Simulation summary

GGA-PBEsol gives strontium titanium ruthenium oxide (Sr2TiRuO6) in Fm-3m, #225 (remark: doubtful: the cell and its end members may not have kept one structure) an excess enthalpy over a mechanical mixture of Pm-3m SrTiO3 and Pm-3m SrRuO3 of -36.34 meV per atom.